{"formula": "KLiBeTe2", "sg": "P3m1", "xc": "HSE06", "wavenumber of the lowest-lying optical phonon at the Brillouin zone centre (negative if imaginary) [cm⁻¹]": 57.36}
{"formula": "A15 V3Au", "sg": "Pm-3n", "case": "+0.8% biaxial strain parallel to (110)", "xc": "HSE06", "wavenumber of the lowest-lying optical phonon at the Brillouin zone centre (negative if imaginary) [cm⁻¹]": 102.8}
{"formula": "KAlSnO4", "sg": "I-4", "xc": "SOGGA11", "wavenumber of the lowest-lying optical phonon at the Brillouin zone centre (negative if imaginary) [cm⁻¹]": 86.26}
{"formula": "TaWAl", "sg": "Fmm2", "xc": "MACE-MPA-0 (machine-learned potential)", "wavenumber of the lowest-lying optical phonon at the Brillouin zone centre (negative if imaginary) [cm⁻¹]": 62.19}
{"formula": "Li2ScRhO4", "sg": "P2/m", "xc": "PBEsol", "wavenumber of the lowest-lying optical phonon at the Brillouin zone centre (negative if imaginary) [cm⁻¹]": 118.8}
{"formula": "Sc2SbTe", "sg": "P4/mmm", "xc": "HSE06", "wavenumber of the lowest-lying optical phonon at the Brillouin zone centre (negative if imaginary) [cm⁻¹]": 50.11}
{"formula": "CaYSeS", "sg": "R3m", "case": "+2.4% [0001]/[1-100] shear strain", "xc": "HSE06", "wavenumber of the lowest-lying optical phonon at the Brillouin zone centre (negative if imaginary) [cm⁻¹]": 150.8}
{"formula": "HfP2", "sg": "P4/nmm", "xc": "PBEsol", "wavenumber of the lowest-lying optical phonon at the Brillouin zone centre (negative if imaginary) [cm⁻¹]": 53.89}
{"formula": "BaTaNO2", "sg": "P4mm", "xc": "SevenNet-l3i5 (machine-learned potential)", "wavenumber of the lowest-lying optical phonon at the Brillouin zone centre (negative if imaginary) [cm⁻¹]": 118.9}
{"formula": "KBr2", "sg": "C2/m", "case": "+1.5% biaxial strain in the (100) plane", "xc": "AM05", "wavenumber of the lowest-lying optical phonon at the Brillouin zone centre (negative if imaginary) [cm⁻¹]": 25.80}
{"formula": "Cu2GaBS4", "sg": "I-4", "case": "+4.5% uniaxial strain along [100]", "xc": "LC-ωPBE", "wavenumber of the lowest-lying optical phonon at the Brillouin zone centre (negative if imaginary) [cm⁻¹]": 84.31}
{"formula": "Sr2PI", "sg": "P-3m1", "xc": "r2SCAN", "wavenumber of the lowest-lying optical phonon at the Brillouin zone centre (negative if imaginary) [cm⁻¹]": 34.21}